C₁₅H₁₀F₂N₂O₅ (No. 7) by r2SCAN+rVV10 shifted to the HSE06 gap -> n (λ = 589 nm, E at 44° to c) 1.51, principal refractive index at 589 nm (38° from a) 2.02, refractive index at 589 nm for light polarized along b 2.07
V₂ScO₆ (No. 8) by GW (G0W0 from HSE06) -> calculated electronic band gap 2.28 eV
Zn₃Ni₄Mn₂ (No. 164) by r²SCAN -> mean Bader charge on manganese atoms 0.61 e, mean Bader charge on nickel atoms -0.39 e, mean Bader charge on zinc atoms 0.11 e
Co₂K₆O₇ (No. 14) by r2SCAN+U shifted to the HSE06 gap -> lowest photon energy with direct absorption coefficient α_dir ≥ 1 μm⁻¹ 3.23 eV, calculated blueshift of the absorption onset from the bandgap 0.00 eV, lowest photon energy with direct absorption coefficient α_dir ≥ 10 μm⁻¹ 3.27 eV, α_dir(589 nm) 0.00 per μm, ideal solar cell efficiency η (thickness L = 0.5 μm, direct absorption) 2.5 %